First-principles data

Crystal; Space group; System; Functional; Remark; Result
2H-tungsten(IV) sulfide; P6₃/mmc; point defect Asᵢ, with the pure elements as reservoirs; rev-vdW-DF2 with HSE06 band edges; "a lower state may be missing; not checked against measurements"; "E_form (EF at midgap) 4.64 eV; most stable charge state with the Fermi level at midgap -1 e"
ordered In₀.₁₂₅Al₀.₈₇₅N; Cm; point defect Niᵢ, an ordered alloy, with the pure elements as reservoirs; rev-vdW-DF2 with HSE06 band edges; "a lower state may be missing; not checked against measurements"; "E_form (EF at midgap) 4.35 eV; most stable charge state with the Fermi level at midgap 0.00 e"
greenockite (cadmium monosulfide); -; point defect Oᵢ, with the pure elements as reservoirs; r²SCAN+rVV10 with HSE06 band edges; "a lower state may be missing; not checked against measurements"; "E_form (EF at midgap) 0.07 eV; most stable charge state with the Fermi level at midgap 0.00 e"
ordered Ge₀.₂₅Si₀.₇₅; P4̄m2; point defect Na_Si, an ordered alloy, on the 2g site with 2 Si + 2 Ge neighbours at a mean 2.38 Å, with the pure elements as reservoirs; rev-vdW-DF2 with HSE06 band edges; "not converged with the cell's size; not checked against measurements"; "E_form (EF at midgap) 3.19 eV; most stable charge state with the Fermi level at midgap 0.00 e"
rhombohedral moly disulfide; -; point defect Ruᵢ, with the pure elements as reservoirs; hybrid DFT (HSE06); "a lower state may be missing; a hybrid suits this metal reservoir poorly; not checked against measurements"; "E_form (EF at midgap) 2.29 eV; most stable charge state with the Fermi level at midgap 0.00 e; formation energy in the +2 charge state with the Fermi level at the valence band maximum 1.19 eV; formation energy in the +1 charge state with the Fermi level at the valence band maximum 1.64 eV; formation energy in the 0 charge state with the Fermi level at the valence band maximum 2.29 eV; formation energy in the -1 charge state with the Fermi level at the valence band maximum 3.42 eV"
ferroelectric orthorhombic zirconium(IV) oxide; -; point defect Niᵢ, with the pure elements as reservoirs; r²SCAN with HSE06 band edges; "a lower state may be missing; not checked against measurements"; "E_form (EF at midgap) 2.56 eV; most stable charge state with the Fermi level at midgap 1 e"
rock-salt magnesium monoxide; -; point defect Ptᵢ, with the pure elements as reservoirs; rev-vdW-DF2 with HSE06 band edges; "a lower state may be missing; not checked against measurements"; "E_form (EF at midgap) 10.66 eV; most stable charge state with the Fermi level at midgap 0.00 e"
wurtzite gallium mononitride; P6₃mc; point defect Mgᵢ, with the pure elements as reservoirs; rev-vdW-DF2 with HSE06 band edges; "a lower state may be missing; not checked against measurements"; "E_form (EF at midgap) 2.36 eV; most stable charge state with the Fermi level at midgap 2 e"
HfO₂ (hafnium(IV) oxide); Pca2₁; point defect Sc_Hf, with the pure elements as reservoirs; hybrid DFT (HSE06); "a hybrid suits this metal reservoir poorly; not checked against measurements"; "E_form (EF at midgap) 0.58 eV; most stable charge state with the Fermi level at midgap -1 e; formation energy in the +1 charge state with the Fermi level at the valence band maximum 1.62 eV; formation energy in the -1 charge state with the Fermi level at the valence band maximum 3.62 eV"
YAG (yttrium aluminium garnet); -; point defect Sn_Y, with the pure elements as reservoirs; rev-vdW-DF2 with HSE06 band edges; not checked against measurements; "E_form (EF at midgap) 6.44 eV; most stable charge state with the Fermi level at midgap 1 e"
3C-carborundum; F4̄3m; point defect Mgᵢ, with the pure elements as reservoirs; r²SCAN with HSE06 band edges; "a lower state may be missing; not checked against measurements"; "E_form (EF at midgap) 4.55 eV; most stable charge state with the Fermi level at midgap 2 e"
C-type yttrium sesquioxide; -; point defect Pdᵢ, with the pure elements as reservoirs; r²SCAN with HSE06 band edges; "a lower state may be missing; not checked against measurements"; "E_form (EF at midgap) 3.66 eV; most stable charge state with the Fermi level at midgap 1 e"